r2SCAN predicts that La4CuZn [P4/mmm] has a volume of 30.1 Å³ per atom.
HSE06 gives Sc6SiS5 [C2/m] (remark: doubtful: it includes the strain energy of another functional's geometry) a formation energy of -1.87 eV per atom.
PBEsol gives a neutral Zr-on-Sn antisite (site 1 of 2) in Au-Hf-Zr-Sn compound Au4Hf2ZrSn4 [I-42m, #121] (33-site supercell) a calculated gap between filled and empty levels of 0.170 eV and a calculated widest gap near the Fermi level of 0.231 eV.
r2SCAN predicts that a free-standing 2D crystal of titanium nickel tin sulfide (TiNiSnS3) [P2_1/m, #11] (3-layer stack) has a work function of 3.97 eV.
PBEsol gives EuFSbZn [P4/nmm, #129] a formation energy of -1.73 eV per atom.
rMS-RPBEl gives the Nb-Au-Ag compound NbAu2Ag [P4/mmm, #123] (remark: doubtful: it includes the strain energy of another functional's geometry) a formation energy of -0.16 eV per atom.
r2SCAN predicts that niobium tungsten molybdenum silicide (NbWMo2Si8) [P4/mmm, #123] has a density of states within about 0.4 eV of the Fermi level of 0.189 states/eV per atom.
MACE-MPA-0 (machine-learned potential) predicts that the Y-Ni-Zn compound YNiZn4 [P-6m2, #187] has a bulk modulus of 91 GPa.
HSE06 gives Ti on the Sc site (next to 4 Pt and 4 Rh) in Sc-Rh-Pt compound Sc3Rh2Pt [P4/mmm, #123] (Ti doping level: 16.7%) a density of states within about 0.4 eV of the Fermi level of 0.483 states/eV per atom.
PBEsol gives the (010) facet of ruthenium iridium oxide (RuIrO4) [Cmmm, #65] (t_film = 12.6 Å) a work function of 5.87 eV.
HISS gives the (11-20) facet of La-Rh-Co compound La6RhCo2 [P-31m, #162] (t_film = 10.4 Å) a work function of 2.61 eV.
HSE06 predicts that the Au-Al compound Au8Al [C2/m, #12] (remark: doubtful: it includes the strain energy of another functional's geometry) has a formation energy of -0.10 eV per atom.
HSE06 gives the (001) facet of potassium manganese oxide (KMnO4) [Pnma, #62] (t_film = 7.4 Å) an ionization energy of 8.72 eV.
HSE12 gives the (110) surface of NbW2Mo [F-43m] (4.5 Å film) (remark: doubtful) a density of states within about 0.2 eV of the Fermi level of 0.528 states/eV per atom.
optB86b-vdW predicts that Re substituting for Pb in rock-salt PbTe [Fm-3m] (6.25% Re) (remark: doubtful: the moment doesn't fit the electron count, so bands are partly filled on this k-mesh) has a net spin moment of the cell of 1.212 μB and a largest spin moment on one atom of 0.849 μB.
r2SCAN gives I substituting for Br (4-fold site) in RbCu2Br3 [Cmcm] (1 in 12) a substitution energy of 0.36 eV.
HSEsol predicts that the (10-10) facet of cadmium cobalt fluoride (CdCo2F6) [P-31m, #162] (t_film = 17.9 Å) has a largest spin moment on one atom of 2.733 μB.
HSE06 gives a neutral Sr interstitial in LiSrCrF6 [P312] (27-atom cell) (remark: doubtful) a calculated widest gap near the Fermi level of 3.111 eV.
PBEsol+DMFT predicts that Y3MnAl3Si2 [P-62m] (remark: not the ground state) has a largest lasting moment of a d shell in the paramagnet of 2.334 μB and a largest instantaneous moment of a d shell of 2.798 μB.
rVV10 gives a sheet of Ge2Sb4STe7 [Pm] (1 layer) a cleavage energy of 0.48 J/m².
r2SCAN predicts that francium palladium telluride (Fr2Pd3Te4) [Fmmm, #69] has a lattice constant a of 6.995 Å, a lattice constant b of 12.04 Å and a lattice constant c of 15.17 Å.
EAM (force field) gives the Ta-Pd compound Ta8Pd [I4/mmm, #139] (remark: without LO-TO splitting) a highest zone-center phonon of 155 cm⁻¹.
r2SCAN+rVV10 gives Al substituting for Pt (next to 11 Cu and 1 Pt) in Pt3Cu8 [C2/m] (1 in 9) (remark: doubtful: it includes the strain energy of another functional's geometry) a substitution energy of -0.57 eV.
r2SCAN+SOC predicts that the (010) facet of mercury zinc oxide (HgZn2O3) [Fdd2, #43] (t_film = 15.3 Å) (remark: doubtful: it includes the strain energy of another functional's geometry) has a surface energy of 0.66 J/m².
MGGAC predicts that the Ca-Pd-In compound Ca4PdIn [C2/c, #15] has a density of states within about 0.4 eV of the Fermi level of 0.575 states/eV per atom.
r2SCAN gives the neutral Li interstitial in BaO8P2Sc [P-3m1, #164] (36-site supercell) a largest shift of a host atom of 0.442 Å.
r2SCAN gives a neutral O self-interstitial in orthorhombic KNbO3 (30-atom supercell, elemental reference states) a formation energy of 1.69 eV.
LDA predicts that Al3AsGaP3 [P3m1, #156] has a calculated smallest direct gap of 1.386 eV.
r2SCAN+SOC gives the (10-10) facet of Ba-Zn compound BaZn [P6_3/mmc, #194] (t_film = 12.0 Å) a work function of 2.53 eV.
LAK gives a neutral Cs-on-Rb antisite in cesium rubidium mercury telluride (CsRbHgTe) [F-43m, #216] (32-atom supercell, elemental reference states) (remark: doubtful: it includes the strain energy of another functional's geometry) a formation energy of -0.06 eV.
SevenNet-l3i5 (machine-learned potential) gives Ga substituting for Zn in HfCu4Zn4 [I4/mmm] (1 in 12) a substitution energy of -0.11 eV.
r2SCAN gives a neutral Te vacancy (next to 1 Bi, 3 In and 2 Sb) in In2BiSbTe4 [P2/m] (32-atom cell, from the pure elements) (remark: doubtful) a formation energy of 0.75 eV.